Computed values

Formula & Space group & Case & Theory & Remark & Result \\
\hline
orthorhombic Ba$_{2}$Sr$_{2}$SbBr$_{5}$ & Immm & - & PBEsol & - & bulk modulus 24 GPa \\
Sc4Se3STe2 & C2 & +2% biaxial strain in the (010) plane, other dimensions held & PBEsol & doubtful & static relative permittivity 24.9 \\